[LAK + Boltzmann transport with a constant mean free path] Nb7B4C4 in Immm, r2SCAN structure, axes a < b < c (remark: not checked against measurements): orbital MR (B ⊥ I, Bλ = 100 T nm, three-axis average) = 3.9 %, orbital MR (B ⊥ I, Bλ = 1000 T nm, three-axis average) = 96 %, longitudinal orbital MR ratio [ρ(B) − ρ(0)]/ρ(0) at Bℓ = 100 T nm, three-axis mean = 2.0 %, longitudinal orbital MR ratio [ρ(B) − ρ(0)]/ρ(0) at Bℓ = 1000 T nm, three-axis mean = 26 %
[r²SCAN + spin-orbit coupling + Boltzmann transport with a constant mean free path] LuPdGe in Imm2, no. 44, r2SCAN-optimized geometry with lattice parameters a < c < b (remark: not checked against measurements): orbital MR (B ⊥ I, Bλ = 100 T nm, three-axis average) = 3.7 %, orbital MR (B ⊥ I, Bλ = 1000 T nm, three-axis average) = 99 %, longitudinal orbital MR ratio [ρ(B) − ρ(0)]/ρ(0) at Bℓ = 100 T nm, three-axis mean = 1.4 %, longitudinal orbital MR ratio [ρ(B) − ρ(0)]/ρ(0) at Bℓ = 1000 T nm, three-axis mean = 24 %